Within HSE06, Cs4F10Fe3 [Cmce, orthorhombic] is found to have a theoretical band gap of 3.78 eV.
C16H12N2O2 [P-1] was studied in HSE06, where its theoretical band gap equals 3.60 eV.
Within HSE06, AgCu3Ni4O12 [Im-3, cubic] is found to have a theoretical band gap of 0.00 eV.
Within HSE06, Ga4O8RaSr [Imm2, orthorhombic] is found to have a theoretical band gap of 4.83 eV.
Br6InMnRb2 [Fm-3m, cubic] was studied in HSE06, where its theoretical band gap equals 0.00 eV.
Al5Zr3 [I4/mmm, tetragonal] was studied in r2SCAN, where its theoretical band gap equals 0.00 eV.
LiMnPaSe4 [Imma, orthorhombic] was studied in r²SCAN+rVV10, where its theoretical band gap equals 0.78 eV.
CrMo2Se2Te4 [R3m, rhombohedral] was studied in HSE06, where its theoretical band gap equals 0.00 eV.